DFT results

Formula, Case, Method, Remark, Segregation energy from a substitutional site in bulk Ir (negative if bound) (most stable site) [eV]
tantalum impurity at the CSL Σ5 (310)[001] symmetric tilt boundary in fcc iridium, solute concentration at the boundary of 1 atom/0.94 nm², GGA-PBEsol, the same calculation in r2SCAN missed its lab check, -0.33